[DFT-r2SCAN] Cs2FeO3 (C2/c): volume = 19.2 Å³ per atom